DFT results

compound & space group & theory & result \\
\hline
K2U2O7 & P21/c & r²SCAN & average Bader charge of K 0.88 e; average Bader charge of U 3.00 e; average Bader charge of O -1.11 e \\
Mg3Rh3Zn2B & P-62m & r²SCAN & average Bader charge of Mg 1.60 e; average Bader charge of Rh -1.09 e; average Bader charge of Zn -0.69 e; average Bader charge of B -0.15 e \\
Li10PbSi2O10 & C2/m & r²SCAN & average Bader charge of Li 0.89 e; average Bader charge of Pb 1.17 e; average Bader charge of Si 3.30 e; average Bader charge of O -1.67 e \\
Gd2MnSbO7 & Imma & r²SCAN+U & average Bader charge of Gd 2.19 e; average Bader charge of Mn 1.87 e; average Bader charge of Sb 3.06 e; average Bader charge of O -1.33 e \\
SnAu₄MgSc₂ & R3̄m, #166 & r²SCAN & average Bader charge of Sc 1.65 e; average Bader charge of Mg 1.62 e; average Bader charge of Au -1.28 e; average Bader charge of Sn 0.21 e \\
Pu₂PaTl₃Se₆ & C2/m, #12 & r²SCAN+rVV10 & average Bader charge of Tl 0.55 e; average Bader charge of Pa 2.04 e; average Bader charge of Pu 1.60 e; average Bader charge of Se -1.15 e \\
Ag₃SiS₄ & I4̄2m, #121 & r²SCAN & average Bader charge of Ag 0.49 e; average Bader charge of Si 2.68 e; average Bader charge of S -1.04 e \\
BaWF7 & P21/m & r²SCAN+U & average Bader charge of Ba 1.80 e; average Bader charge of W 3.19 e; average Bader charge of F -0.71 e \\
C₃₁H₁₆BF₁₃N₂ & P1, #1 & r²SCAN+rVV10 & average Bader charge of C 0.28 e; average Bader charge of H 0.07 e; average Bader charge of B 2.43 e; average Bader charge of N -1.51 e; average Bader charge of F -0.70 e \\
AgK₅I₄ & I4/mmm, #139 & r²SCAN+rVV10 & average Bader charge of K 0.82 e; average Bader charge of Ag -0.76 e; average Bader charge of I -0.83 e \\
OsURbO₆ & Imma, #74 & r²SCAN & average Bader charge of Rb 0.92 e; average Bader charge of U 3.00 e; average Bader charge of Os 2.47 e; average Bader charge of O -1.07 e \\
UIn₃Na₃Se₈ & R3̄m, #166 & r²SCAN+rVV10 & average Bader charge of Na 0.86 e; average Bader charge of In 1.27 e; average Bader charge of U 2.00 e; average Bader charge of Se -1.05 e \\
Pd₄Mg₃Sr₂ & Cmce, #64 & r²SCAN & average Bader charge of Sr 1.29 e; average Bader charge of Mg 1.43 e; average Bader charge of Pd -1.72 e \\
Sn₃InNb₁₀Ti₂ & Pmmm, #47 & r²SCAN & average Bader charge of Ti 0.82 e; average Bader charge of Nb 0.26 e; average Bader charge of In -1.06 e; average Bader charge of Sn -1.05 e \\
YbCoIn5 & P4/mmm & r²SCAN & average Bader charge of Yb 1.25 e; average Bader charge of Co -0.44 e; average Bader charge of In -0.16 e \\
Cr₂YLiO₈ & I4̄m2, #119 & r²SCAN & average Bader charge of Li 0.94 e; average Bader charge of Y 2.32 e; average Bader charge of Cr 2.20 e; average Bader charge of O -0.96 e \\
Sn₂Pd₄Sr₃ & C2/m, #12 & r²SCAN & average Bader charge of Sr 1.37 e; average Bader charge of Pd -0.92 e; average Bader charge of Sn -0.21 e \\
AlGa₂Mg₄ & P1̄, #2 & r²SCAN & average Bader charge of Mg 1.39 e; average Bader charge of Ga -1.98 e; average Bader charge of Al -1.60 e \\
MgMnB2O5 & P-1 & r²SCAN+U & average Bader charge of Mg 1.77 e; average Bader charge of Mn 1.57 e; average Bader charge of B 2.42 e; average Bader charge of O -1.64 e \\
MnCrVNb & F4̄3m, #216 & r²SCAN & average Bader charge of Nb 0.43 e; average Bader charge of V 0.64 e; average Bader charge of Cr -0.30 e; average Bader charge of Mn -0.77 e \\
GdAlO3 & Imma & r²SCAN & average Bader charge of Gd 2.16 e; average Bader charge of Al 2.60 e; average Bader charge of O -1.58 e \\
slaked lime & P2₁/c, #14 & r²SCAN & average Bader charge of Ca 1.62 e; average Bader charge of O -1.36 e; average Bader charge of H 0.55 e \\
TaNbCrRu & F-43m & r²SCAN & average Bader charge of Ta 0.80 e; average Bader charge of Nb 0.92 e; average Bader charge of Cr -0.15 e; average Bader charge of Ru -1.57 e \\
RuLa₂Ca & C2/m, #12 & r²SCAN & average Bader charge of Ca 1.06 e; average Bader charge of La 0.60 e; average Bader charge of Ru -2.24 e \\